First-principles data

Calculations on MnCr2Se4 in C2/m with r²SCAN yield a minimum chromium–selenium bond distance d<sub>min</sub> of 2.51 Å and a minimum manganese–selenium bond distance d<sub>min</sub> of 2.65 Å.